Calculated properties

According to r²SCAN, BaAuTeF (Cmme, orthorhombic) has an optical dielectric constant calculated with r2SCAN of 5.83. At the DFT-LDA level, Mn2Be3Ga (R-3m, rhombohedral) shows a theoretical density of 6.16 g/cm³ and a density of states at the Fermi energy of 0.42 per eV per atom. At the r²SCANh level, BaMgSn (P4/nmm, tetragonal) shows a formation energy per atom of -0.7 eV per atom. According to r²SCAN, MgHf3Re2 (P4/mmm, tetragonal) has a theoretical density of 13.50 g/cm³, an E_hull (compound itself excluded from the hull) of -11 meV atom⁻¹, a cohesive energy of 6.24 eV per atom and a density of states at the Fermi energy of 0.52 per eV per atom.